Computed values

* monoclinic HfO$_{2}$, Ti$_{\mathrm{Hf}}$-Si$_{\mathrm{Hf}}$ associate, net charge 0 e: DFT-r2SCAN (remark: such values missed their lab check) defect-induced change in the 1s binding energy of one oxygen atom 1.3 Å from the center of the defect (initial-state model, relative to the perfect crystal) 0.04 eV, defect-induced change in the 1s binding energy of one oxygen atom 1.9 Å from the center of the defect (initial-state model, relative to the perfect crystal) 0.26 eV, defect-induced change in the 1s binding energy of one oxygen atom 2.1 Å from the center of the defect (initial-state model, relative to the perfect crystal) 0.60 eV, defect-induced change in the 1s binding energy of one oxygen atom 2.2 Å from the center of the defect (initial-state model, relative to the perfect crystal) 0.25 eV, defect-induced change in the 1s binding energy of one oxygen atom 2.6 Å from the center of the defect (initial-state model, relative to the perfect crystal) -0.02 eV, defect-induced change in the 1s binding energy of one oxygen atom 2.9 Å from the center of the defect (initial-state model, relative to the perfect crystal) 0.08 eV
* baddeleyite (ZrO$_{2}$), Si$_{\mathrm{Zr}}$-Ca$_{\mathrm{Zr}}$ associate, net charge -2 e: DFT-r2SCAN (remark: such values missed their lab check) defect-induced change in the 1s binding energy of one oxygen atom 1.3 Å from the center of the defect (initial-state model, relative to the perfect crystal) -0.33 eV, defect-induced change in the 1s binding energy of one oxygen atom 1.4 Å from the center of the defect (initial-state model, relative to the perfect crystal) -0.24 eV, defect-induced change in the 1s binding energy of one oxygen atom 2.4 Å from the center of the defect (initial-state model, relative to the perfect crystal) 0.08 eV, defect-induced change in the 1s binding energy of one oxygen atom 2.6 Å from the center of the defect (initial-state model, relative to the perfect crystal) -0.48 eV, defect-induced change in the 1s binding energy of one oxygen atom 2.7 Å from the center of the defect (initial-state model, relative to the perfect crystal) -0.94 eV, oxygen 1s initial-state core-level shift (CLS) in binding energy with respect to the pristine crystal, for the one atom with the lower value among 2 inequivalent types 3.0 Å from the center of the defect -0.72 eV
* HfZrO$_{4}$ (Pc, #7), Y$_{\mathrm{Hf}}$-La$_{\mathrm{Zr}}$ associate, polar orthorhombic phase, alternating Hf/Zr (001) layers, charge state 0: DFT-r2SCAN (remark: such values missed their lab check) initial-state chemical shift of the oxygen 1s binding energy, referenced to the perfect host, for the atom with the 3rd highest value among 3 distinct kinds located 3.2 Å from the centre of the defect -0.23 eV, initial-state ΔE$_{B}$(O 1s) w.r.t. perfect crystal (one atom at r = 3.2 Å from defect center, 2nd highest value of 3 site types at this r) 0.35 eV, initial-state O 1s core-level binding-energy shift relative to the perfect crystal (single atom 3.2 Å from the defect center, highest value among 3 inequivalent sites at that distance) 3.15 eV, defect-induced change in the 1s binding energy of one oxygen atom 3.5 Å from the center of the defect (initial-state model, relative to the perfect crystal) 0.02 eV, defect-induced change in the 1s binding energy of one oxygen atom 3.9 Å from the center of the defect (initial-state model, relative to the perfect crystal) -0.19 eV, oxygen 1s initial-state core-level shift (CLS) in binding energy with respect to the pristine crystal, for the one atom with the lower value among 2 inequivalent types 4.0 Å from the center of the defect -0.38 eV
* cubic Y$_{2}$O$_{3}$, V$_{\mathrm{Y}}$-Zr$_{\mathrm{Y}}$ associate, charge state -2, on the Y site with 6 O neighbors at 2.28 Å and the Y site with 6 O neighbors at 2.25–2.33 Å: DFT-r2SCAN (remark: such values missed their lab check) initial-state O 1s core-level shift (CLS, binding-energy scale) from pristine bulk for one atom in the shell 3.3 Å from the defect center, higher in value of the shell's 2 site classes -0.28 eV, defect-induced change in the 1s binding energy of one oxygen atom 3.8 Å from the center of the defect (initial-state model, relative to the perfect crystal) -0.20 eV, defect-induced change in the 1s binding energy of one oxygen atom 4.1 Å from the center of the defect (initial-state model, relative to the perfect crystal) -1.25 eV, defect-induced change in the 1s binding energy of one oxygen atom 4.2 Å from the center of the defect (initial-state model, relative to the perfect crystal) -1.25 eV